Simulation summary

Within HSE, C6HfNb2Ta3 (P3m1) is found to have a calculated bandgap energy of 0.00 eV.
Within TM, AlAuZn2 (I-4m2) is found to have a DOS near EF (about ±0.2 eV) of 0.361 states/eV per atom and an average Fermi velocity of 9.777 10⁵ m/s.
InGa3NP2As (Pmm2) (+1.5% biaxial strain in the (001) plane) was studied in r²SCAN (remark: without LO-TO splitting), where its ω_max(Γ) equals 550 cm⁻¹.
Within HSE, AuO2Rb (C2/m) is found to have a calculated lowest direct bandgap of 3.397 eV and a median photon energy of the optical transitions of 8.322 eV.
ordered FrCl0.25Br0.75 (Pm-3m) was studied in r2SCAN+SOC, where its ΔEf equals -2.07 eV/atom.
Cl2La2OS3Sr2 (Pm) was studied in HSE (remark: doubtful), where its harmonic average of the effective mass of holes over crystal directions equals 2.718 m_0.
Li2PSbZn2 (R3m) was studied in DFT-LDA, where its ΔEf equals -0.43 eV/atom.
Within SevenNet-0 (machine-learned potential), SrMgSi (P42/mmc) is found to have a softest optical mode frequency at q = 0 (negative if unstable) of 71.10 cm⁻¹.